Calculated properties

At the DFT-r2SCAN level, La2ScSn2 in P4/mbm shows a bulk modulus B of 61 GPa. According to DFT-r2SCAN, Li3Al2 in R-3m has a bare conduction-electron plasma energy E_p of 5.35 eV, a smallest eigenvalue of the unscreened plasma frequency tensor of 5.20 eV, a ħω of the lowest plasmon of 1.19 eV, a width of the transparency window above the plasmon of 0.00 eV, a solar absorptance of an opaque sample of 45 % and a fraction of daylight transmitted by a 10-nm-thick film of 15 %.